First-principles data

According to r2SCAN+rVV10, MgWMo2Se6 (Imm2, orthorhombic) has a density of 7.13 g/cm³, an energy above competing phases of 152 meV/atom and a cohesive energy of 4.53 eV/atom.
At the r2SCAN+U level, AuV3O6 (P21/c, monoclinic) shows a density of 6.54 g/cm³, an energy above competing phases of 68 meV/atom and a states at Fermi level of 0.10 per eV per atom.
According to r²SCAN, CuAl2S4 (Fd-3m, cubic) has a density of 3.36 g/cm³, an energy above competing phases of 47 meV/atom, a cohesive energy of 4.23 eV/atom and a states at Fermi level of 0.53 per eV per atom.
According to r²SCAN, CoPdBe (I4mm, tetragonal) has a density of 8.59 g/cm³, a cohesive energy of 4.41 eV/atom and a states at Fermi level of 0.31 per eV per atom.